Task: estimate the HSEsol result for GaNbHfC (P-6m2, No. 187).
Answer: computed band gap 0.00 eV

Q: What does TM give for Ag7Cu (Fmmm)?
A: The volume is 16.2 Å³/atom.